Simulation summary

hexagonal SiC (silicon carbide) in #186, (01-12) face, 4H polytype, 16.5 Å slab, relaxed in the 1×1 cell, a cut that shares one atomic plane's atoms between the two sides, with C outermost on both sides, on one of the slab's two faces, for the C atom 1.89 Å below the outermost atom
functional: DFT (r2SCAN)
remark: may depend on the slab's thickness
outward displacement from the bulk site: 0.05 Å
lateral displacement from the bulk site: 0.03 Å
Bader charge: -2.71 e
shortest C-Si distance: 1.892 Å
atomic magnetic moment: 0.09 μB

CoSi2 (cobalt disilicide), open step edge parallel to [11-2] between (111) terraces, CaF2 structure, unreconstructed (375) vicinal slab, single-height steps separated by 9.4 Å terraces ending in an intact Si-Co-Si sandwich, energetically preferred edge in PBEsol midway between the Si-rich and Co-rich limits, 1 additional Si per step period over bulk and terraces, most undercoordinated atom Si with 5 neighbors, mean value for silicon atoms having 8 neighbors in a 2.76 Å radius
functional: DFT (PBEsol)
outward displacement from the bulk site (normal to the vicinal surface): 0.02 Å
mean change in its bond lengths from the bulk: -0.2 %

BN in P63/mmc, (10-10) surface, layered hexagonal structure, 17.3 Å slab, relaxed in the 1×1 cell, cut between atomic planes 1.44 Å apart, with B and N outermost on both sides, for the B atom 0.17 Å below the outermost atom
functional: r²SCAN+rVV10
outward displacement from the bulk site: -0.46 Å
lateral displacement from the bulk site: 0.92 Å
Bader charge: 2.27 e
shortest B-N distance: 1.452 Å

cubic NiAl (nickel monoaluminide) in #221, [1-11] step on the (110) surface, 8-fold coordinated Ni atom (neighbors within 2.98 Å) on the stepped (3 2 -1) surface with 5.8 Å wide terraces and unreconstructed single-layer steps
functional: DFT (PBEsol)
outward displacement from the bulk site (normal to the vicinal surface): -0.22 Å
mean change in its bond lengths from the bulk: -3.6 %
centre of its occupied d states (relative to the Fermi level): -1.80 eV

Rh in Fm-3m, open step along [11-2] on the (111) surface, unreconstructed, one layer high, from the vicinal (132) surface with terraces 5.3 Å wide, for the Rh atom with 10 neighbours within 3.20 Å
functional: DFT (PBEsol)
outward displacement from the bulk site (normal to the vicinal surface): 0.01 Å
mean change in its bond lengths from the bulk: -0.4 %
centre of its occupied d states (relative to the Fermi level): -2.76 eV

cubic CaF2 (calcium fluoride) in #225, (211) face, CaF2-type, Ca site 2.18 Å beneath the outermost atom of a 15.5 Å slab, each surface terminated by Ca and F, cut across a 1.11 Å interplanar gap, relaxed in a 1×1 surface unit cell
functional: DFT (r2SCAN)
remark: may depend on the slab's thickness
outward displacement from the bulk site: -0.03 Å
lateral displacement from the bulk site: 0.07 Å
Bader charge: 1.70 e
shortest Ca-F distance: 2.263 Å

cubic TiN (titanium nitride) in #225, type-B close-packed step edge with a triangular microfacet on the N-terminated (111) face, one-layer step without reconstruction, taken from a (331) vicinal with 6.0 Å terraces, most stable PBEsol edge at the centre of the chemical potential window, lowest coordination at N (CN 3), 0.67 fewer N per period along the step than bulk and terraces account for, reported for the N atom of CN 3, counting neighbours out to 2.53 Å
functional: DFT (PBEsol)
outward displacement from the bulk site (normal to the vicinal surface): -0.11 Å
mean change in its bond lengths from the bulk: -8.3 %

tetragonal NbAl3 (niobium trialuminide) in #139, (110) face, D022 structure, 16.3 Å slab, relaxed in the 1×1 cell, cut between atomic planes 1.35 Å apart, with Al outermost on one side and Nb and Al on the other, on the side cut with Nb and Al outermost, for the Al atom 1.25 Å below the outermost atom
functional: DFT (r2SCAN)
remark: r2SCAN probably overstates the clean faces' magnetism
outward displacement from the bulk site: 0.10 Å
lateral displacement from the bulk site: 0.17 Å
Bader charge: 0.12 e
shortest Al-Nb distance: 2.701 Å